Calculated properties

With r²SCAN, we obtain for K on Al's site in wurtzite AlN (P63mc) (in its lowest form at each charge) (remark: not checked against measurements) an algebraically smallest eigenvalue of Pij, the elastic dipole tensor, in the -2 charge state with EF at the valence-band edge (positive if the crystal expands) of 8.1 eV, a P2 (principal elastic dipole components ordered P1 ≤ P2 ≤ P3, positive = expansive), q = -2, EF = E_VBM of 31.1 eV and a P1 in the -2 charge state for EF = Ev (elastic dipole principal values ordered P1 ≥ P2 ≥ P3, positive for dilatation of the crystal) of 31.1 eV. Calculations on a titanium-for-indium substitution in zincblende InP (F-43m, no. 216) (lowest-energy configuration for each charge state) with DD-r2SCAN yield a lowest principal value of the force dipole tensor at defect charge q = 0 (positive when it dilates the crystal) of -2.8 eV, a P2 (q = 0), elastic dipole tensor eigenvalue with P1 ≤ P2 ≤ P3 (positive for expansion) of -2.8 eV and an elastic dipole tensor, max. principal value (q = 0, > 0 for expansion) of -1.6 eV. Calculations on interstitial Br in diamond-cubic Ge (Fd-3m) (in the lowest form on its migration path) with HSE06 (remark: the same calculation in r2SCAN missed its lab check) yield an algebraically smallest eigenvalue of Pij, the elastic dipole tensor, in the +1 charge state with EF at the valence-band edge (positive if the crystal expands) of 6.2 eV, a P2 (principal elastic dipole components ordered P1 ≤ P2 ≤ P3, positive = expansive), q = +1, EF = E_VBM of 8.2 eV and a P1 in the +1 charge state for EF = Ev (elastic dipole principal values ordered P1 ≥ P2 ≥ P3, positive for dilatation of the crystal) of 28.4 eV. Calculations on a complex of a tungsten-for-hafnium substitution and the hydrogen interstitial in baddeleyite-type HfO2 (lowest-energy configuration for each charge state) with DD-r2SCAN (remark: the supercell may bias an open shell's anisotropy; not checked against measurements) yield a lowest principal value of the force dipole tensor at defect charge q = 0 (positive when it dilates the crystal) of -5.2 eV, a P2 (q = 0), elastic dipole tensor eigenvalue with P1 ≤ P2 ≤ P3 (positive for expansion) of -2.4 eV and an elastic dipole tensor, max. principal value (q = 0, > 0 for expansion) of -0.5 eV. With HSE06, we obtain for a cobalt-for-germanium substitution in rutile GeO2 (lowest-energy configuration for each charge state) (remark: the supercell may bias an open shell's anisotropy; not checked against measurements) an algebraically smallest eigenvalue of Pij, the elastic dipole tensor, in the -2 charge state with EF at the valence-band edge (positive if the crystal expands) of 7.1 eV, a P2 (principal elastic dipole components ordered P1 ≤ P2 ≤ P3, positive = expansive), q = -2, EF = E_VBM of 14.4 eV and a P1 in the -2 charge state for EF = Ev (elastic dipole principal values ordered P1 ≥ P2 ≥ P3, positive for dilatation of the crystal) of 15.1 eV. With HSE06, we obtain for the hydrogen interstitial in C-type Y2O3 (most stable configuration on the diffusion path) (remark: not checked against measurements) an algebraically smallest eigenvalue of Pij, the elastic dipole tensor, in the +1 charge state with EF at the valence-band edge (positive if the crystal expands) of 0.2 eV, a P2 (principal elastic dipole components ordered P1 ≤ P2 ≤ P3, positive = expansive), q = +1, EF = E_VBM of 2.4 eV and a P1 in the +1 charge state for EF = Ev (elastic dipole principal values ordered P1 ≥ P2 ≥ P3, positive for dilatation of the crystal) of 4.8 eV. With DD-r2SCAN, we obtain for a complex of a fluorine-for-oxygen substitution and the hydrogen interstitial in HfSiO4 (I41/amd, no. 141) (lowest-energy configuration for each charge state) (remark: the pair may not be bound; not checked against measurements) an algebraically smallest eigenvalue of Pij, the elastic dipole tensor, in the +2 charge state with EF at the valence-band edge (positive if the crystal expands) of 2.9 eV, a P2 (principal elastic dipole components ordered P1 ≤ P2 ≤ P3, positive = expansive), q = +2, EF = E_VBM of 5.2 eV and a P1 in the +2 charge state for EF = Ev (elastic dipole principal values ordered P1 ≥ P2 ≥ P3, positive for dilatation of the crystal) of 8.0 eV. With HSE06, we obtain for the vanadium interstitial in 4H-SiC (P63mc, no. 186) (most stable configuration on the diffusion path) (remark: the supercell may bias an open shell's anisotropy; not checked against measurements) an algebraically smallest eigenvalue of Pij, the elastic dipole tensor, in the +2 charge state with EF at the valence-band edge (positive if the crystal expands) of 3.5 eV, a P2 (principal elastic dipole components ordered P1 ≤ P2 ≤ P3, positive = expansive), q = +2, EF = E_VBM of 20.0 eV and a P1 in the +2 charge state for EF = Ev (elastic dipole principal values ordered P1 ≥ P2 ≥ P3, positive for dilatation of the crystal) of 20.0 eV. Calculations on C on O's site next to C on O's site in monoclinic ZrO2 (P21/c) (in its lowest form at each charge) with r²SCAN (remark: not checked against measurements) yield an algebraically smallest eigenvalue of Pij, the elastic dipole tensor, in the +2 charge state with EF at the valence-band edge (positive if the crystal expands) of 1.4 eV, a P2 (principal elastic dipole components ordered P1 ≤ P2 ≤ P3, positive = expansive), q = +2, EF = E_VBM of 2.2 eV and a P1 in the +2 charge state for EF = Ev (elastic dipole principal values ordered P1 ≥ P2 ≥ P3, positive for dilatation of the crystal) of 9.2 eV. Calculations on a complex of the hydrogen interstitial and the hydrogen interstitial in wurtzite BeO (P63mc, no. 186) (lowest-energy configuration for each charge state) with DD-r2SCAN (remark: not checked against measurements) yield a lowest principal value of the force dipole tensor at defect charge q = 0 (positive when it dilates the crystal) of 9.7 eV, a P2 (q = 0), elastic dipole tensor eigenvalue with P1 ≤ P2 ≤ P3 (positive for expansion) of 9.7 eV and an elastic dipole tensor, max. principal value (q = 0, > 0 for expansion) of 10.1 eV. Calculations on a complex of a silicon-for-lanthanum substitution and the oxygen vacancy in hexagonal La2O3 (lowest-energy configuration for each charge state) with r²SCAN (remark: the supercell may bias an open shell's anisotropy; not checked against measurements) yield an algebraically smallest eigenvalue of Pij, the elastic dipole tensor, in the +2 charge state with EF at the valence-band edge (positive if the crystal expands) of -12.6 eV, a P2 (principal elastic dipole components ordered P1 ≤ P2 ≤ P3, positive = expansive), q = +2, EF = E_VBM of -8.4 eV and a P1 in the +2 charge state for EF = Ev (elastic dipole principal values ordered P1 ≥ P2 ≥ P3, positive for dilatation of the crystal) of 5.7 eV. Calculations on interstitial Ag in HfZrO4 (Pc) (an ordered alloy, in the lowest form on its migration path) with r²SCAN (remark: a rival form or path lies close; not checked against measurements) yield an algebraically smallest eigenvalue of Pij, the elastic dipole tensor, in the +1 charge state with EF at the valence-band edge (positive if the crystal expands) of 18.0 eV, a P2 (principal elastic dipole components ordered P1 ≤ P2 ≤ P3, positive = expansive), q = +1, EF = E_VBM of 22.6 eV and a P1 in the +1 charge state for EF = Ev (elastic dipole principal values ordered P1 ≥ P2 ≥ P3, positive for dilatation of the crystal) of 28.6 eV.